First-principles data

r2SCAN+rVV10 gives InNbO3 (R-3) a bulk modulus of 39 GPa.

DFT (r2SCAN) predicts that PrMnNi₄ (Cmmm, no. 65) has a bulk modulus of 133 GPa.

r2SCAN+rVV10 predicts that KC8 (Fddd) has a bulk modulus of 113 GPa.

DFT (r2SCAN) gives NaPd₂ (Fd-3m, no. 227) a bulk modulus of 92 GPa.

r2SCAN+U gives La₄Mo₃O₁₂ (P-1, no. 2) a bulk modulus of 159 GPa.

DFT (r2SCAN) gives Cu2Mg5Zn10Te16 (I-42m) a bulk modulus of 45 GPa.

DFT (r2SCAN) gives Cs₂UO₄ (I4/mmm, no. 139) a bulk modulus of 47 GPa.

DFT (r2SCAN) predicts that Ag₃Sn (Amm2, no. 38) has a bulk modulus of 86 GPa.